scalar-relativistic r²SCAN run on isolated system of one neutral cobalt atom and one neutral palladium atom, lowest potential curve found, separated-atom asymptote set to zero (remark: not checked against measurements) finished: interatomic potential energy U(r) at r = 0.7 Å = 559.4 eV, interatomic potential energy U(r) at r = 0.8 Å = 321.7 eV
DFT-r2SCAN run on W (No. 229), point defect Sc_W finished: relaxation volume in a 216-site supercell = 2.5 Å^3, shortest defect–W distance = 2.79 angstrom, Bader charge on the Sc point-defect atom = 1.40 e
r²SCAN ΔSCF on r²SCAN+rVV10 geometries run on amorphous Si3N4 with 4.3 NH2 and 4.3 NH per nm², Cl atom (bonded to Hf; one of 4 alike) of intact adsorbed HfCl4, coverage 0.86 per nm² (remark: its lab check passed, but had no case like this; one small patch, and a learned potential made the glass; the surface is metastable, as it has a lower form) finished: Cl 2p3/2 binding energy (referenced to the vacuum level of the adsorbate-free surface, calibrated to one measured line) = 202.37 eV
r²SCAN+rVV10 run on (Ca, Hf)-codoped w-Al0.75Sc0.25N with Ca on 8.33% and Hf on 8.33% of cation sites, σ = 0, single SQS configuration, Al28Sc12Hf4Ca4N48 finished: c-axis longitudinal speed of sound under open-circuit conditions = 7.76 km/s
r²SCAN with semicore states run on amorphous indium gallium zinc oxide with an atomic ratio of In:Ga:Zn = 1:4:1, Zn atom (bonded to 5 O at 1.99 to 2.17 Å), defect-free quenched configuration #1 (remark: such values missed their lab check; a learned potential made the glass) finished: ⁶⁷Zn quadrupole coupling C_Q (eQV_zz/h) = 9.6 MHz
LAK on r²SCAN geometries run on amorphous form of InGaZnO4, Zn atom (neighbours O at 1.89, 1.95, 2.01 and 2.04 Å; nearest metal In at 2.99 Å; 3.77 Å from the defect) at interstitial H (charge +1; as a hydroxyl; nearest metals Ga at 2.3 Å, In at 2.6 Å, Ga at 2.6 Å, Zn at 2.7 Å and Ga at 2.9 Å) (remark: such values missed their lab check; a learned potential made the glass) finished: ⁶⁷Zn quadrupole coupling C_Q (eQV_zz/h) = -21.6 MHz, ηQ = 0.42
r²SCAN + Boltzmann transport run on Zr2Si (No. 140) (remark: this method missed its lab check) finished: ρph along the a axis at 295 K = 30.9 μΩ·cm, phonon-limited electrical resistivity along c at 295 K = 11.9 μΩ·cm, directionally averaged electron-phonon resistivity at 295 K = 20.1 μΩ·cm
DFT-r2SCAN run on amorphous In-Ga-O with In:Ga = 3:1, O atom (bonded to 3 In and 1 Ga at 1.90 to 2.48 Å), defect-free quenched configuration #2 (remark: such values missed their lab check; a learned potential made the glass) finished: ¹⁷O quadrupole coupling constant (C_Q) = -2.34 MHz, ηQ = 0.77
harmonic transition-state theory on rev-vdW-DF2 run on reaction RuCl2(CO)3* → RuCl(CO)3* + Cl* on Ru/Si-terminated CsCl-type RuSi(110) (remark: this method missed its lab check on barriers) finished: log10 of the forward rate constant in s⁻¹ at 200 °C = 10.1, log10 of the forward rate constant in s⁻¹ at 300 °C = 10.6, log10 of the forward rate constant in s⁻¹ at 400 °C = 11.0, log10 of the reverse rate coefficient in s⁻¹ per surface site at 300 °C, for unit coverages of the reacting species = 8.9, reactive sticking coefficient at 300 °C (log10) = 0.0
HSE06-D3(BJ)//r²SCAN+rVV10 run on Cl/Ge(001)-(2×1), Cl-covered everywhere but the reaction site, reaction GaCl3(g) → GaCl2* + Cl* (dissociative adsorption) at the two atoms of one dimer (bare Ge and bare Ge), 2.56 nm² surface cell (remark: r2SCAN+rVV10 missed its lab check on barriers; a higher saddle may lie on the way; a lower path may exist; the saddle covers only a later part of the step) finished: E_act, measured from the start of the reaction coordinate = 0.03 eV, energy of the transition state above the separated reactants = -1.77 eV, energy barrier of the reverse step = 0.11 eV
r²SCAN with semicore states run on amorphous In-Zn-O with In:Zn = 1:1, O atom (bonded to 3 In and 1 Zn at 1.94 to 2.25 Å), defect-free quenched configuration #4 (remark: such values missed their lab check; a learned potential made the glass) finished: ¹⁷O quadrupole coupling constant (C_Q) = 1.90 MHz
r²SCAN-D4//ωB97X-D3(BJ) run on the gas-phase dissociative ionization e⁻ + Rh(OH)2 → Rh(OH)⁺ + OH + 2 e⁻ (remark: not checked against measurements; a ground state's spin is unsure) finished: thermochemical reaction threshold ΔE(0 K) = 11.65 eV
transition-state theory on RPBE//r²SCAN+rVV10 run on hydroxylated anatase TiO2(001), with 4.7 terminal OH per nm², reaction O-Ti(NMe2)3* + H2O → O-Ti(NMe2)2(OH)* + HNMe2 (co-reactant's ligand exchange; following O-H* + Ti(NMe2)4 → O-Ti(NMe2)3* + HNMe2; the grafted Ti is bonded to one O of the surface), 1.28 nm² cell (remark: r2SCAN+rVV10 missed its lab check on barriers; a barrierless path may exist; a higher saddle may lie on the way; a lower path may exist) finished: log10 of the surface reaction rate constant in s⁻¹, starting from the adsorbed state, at 300 °C = 3.3
ωB97M-V/SMD//B3LYP-D4 run on TS2 for In–O bond cleavage in InF2(H2O)-OIn(OH)2(H2O) (In2O3 cluster model) by aqueous HF2⁻, 3 further explicit waters, etchant at 1 mol/L, a path on which the metal first binds the new group; at this point: In-F forms finished: In(central)–O(leaving) Wiberg index = 0.39, IAO charge on the central In atom = 1.66 e, net atomic charge of the leaving O from IAO population analysis = -0.91 e, Wiberg bond order (WBO) of the forming indium–fluorine bond = 0.07
ωB97M-V//ωB97X-D3(BJ) run on gaseous V(NEtMe)2, name: bis(ethylmethylamido)vanadium (remark: not checked against measurements) finished: VIE = 6.47 eV, adiabatic ionization energy (AIE) = 5.78 eV, EA_ad = 0.22 eV, anion vertical electron detachment energy (VEDE) = 0.56 eV
DFT (LDA) run on ferroelectric orthorhombic (Pca2_1) Hf0.5Zr0.5O2 with 3.12% uncompensated oxygen vacancies (per O site), (001) layer biaxially strained by 0%, one Hf16Zr16O62 quasirandom cell, no configurational averaging (remark: not checked against measurements) finished: calculated electronic band gap (counting any defect levels) = 1.38 eV
ωB97X-D3(BJ) run on gaseous WH2Cl4⁺, doublet, rearranged, cation of: tetrachlorodihydridotungsten finished: shortest W–H interatomic distance = 2.439 angstrom, shortest W–Cl interatomic distance = 2.179 angstrom
DFT (LDA) run on wurtzite-structure Al0.75Sc0.25N with 25% of its cation sites occupied by Ga, σ = 0, single SQS configuration, Al24Sc12Ga12N48 (remark: the same calculation in r2SCAN+rVV10 missed its lab check) finished: electromechanical coupling coefficient k_t² = 13.4 %
r²SCAN + SOC run on CaHgPb (P63/mmc), r2SCAN structure finished: product of bulk resistivity and electron mean free path for current along a, with constant mean free path = 25.3 ×10⁻¹⁶ Ω m², ρλ along the c axis at constant λ = 36.2 ×10⁻¹⁶ Ω m², ρλ product (constant mean free path, from the direction-averaged conductivity) = 28.2 ×10⁻¹⁶ Ω m²
ωB97M-V//r²SCAN+rVV10 run on SiMe3(NMe2) adsorbed on GaN(0001), with OH on three in four of the top Ga atoms and H2O on the rest, non-dissociative adsorption, θ = 0.95 nm⁻² (remark: not checked against measurements; the slab has an unscreened polarization field; the surface is metastable, as it has a lower form; at best metastable, as a reacted form is lower in r2SCAN+rVV10) finished: binding energy to the surface (negative if bound) = -0.66 eV
RPBE on rescaled r²SCAN geometries run on CoAl (No. 221), point defect S_i, ground-state configuration, S adjacent to 4 Co and 2 Al, S2 gas as the S reservoir (remark: not checked against measurements; run without spin, though r2SCAN would give the crystal moments; the small cell strains the interstitial, raising its energy) finished: solution energy without ZPE correction = 4.66 eV, energy of dissolution (r2SCAN ZPVE included) = 4.73 eV
optB88-vdW//rev-vdW-DF2 run on OBO(ads) on Ru(10-15) (remark: the same calculation in rev-vdW-DF2 missed its lab check) finished: formation energy E_f with respect to gaseous H2O, BH3 and H2 = -3.68 eV
DFT-HSE06 run on 2H-WSe2, vanadium-on-tungsten substitution, using elemental reference phases for the atomic chemical potentials (remark: a hybrid suits this metal reservoir poorly; not checked against measurements) finished: formation energy ΔEf with the Fermi level at the center of the bandgap = -0.82 eV, ground-state defect charge for EF − EV = Eg/2 = -1 e, E_form at the VBM (q = -1) = -0.07 eV
r²SCAN+rVV10//rev-vdW-DF2 run on BI3 on B-precovered Mo(110) (23.2 B/nm²), surface cell area 1.12 nm² (remark: the same calculation in rev-vdW-DF2 missed its lab check on clean surfaces; an adsorbed state may be short-lived) finished: ΔE_ads (negative for stable adsorption) = -1.72 eV